formula, symmetry, functional, number of 5d electrons per thulium atom in filled states, centre of gravity of the occupied Tm 5d states with respect to the Fermi energy [eV], number of 3d electrons per manganese atom in filled states, centre of gravity of the occupied Mn 3d states with respect to the Fermi energy [eV], number of 3p electrons per silicon atom in filled states, centre of gravity of the occupied Si 3p states with respect to the Fermi energy [eV]
thulium manganese silicide (Tm2Mn3Si5), P4/mnc, r²SCAN, 2.4, -3.25, 6.0, -2.39, 2.9, -4.07